DFT results

Task: estimate the r2SCAN+rVV10 result for antimony-site germanium in P₂SbSr₄ (I4̄2d, #122) (1 out of 4).
Answer: energy of substitution 1.68 eV

Q: What does r2SCAN give for tantalum-site calcium in 2H-tantalum(IV) selenide (P6₃/mmc, #194) (1 out of 8) (remark: doubtful: it includes the strain energy of another functional's geometry)?
A: The energy of substitution is 0.58 eV.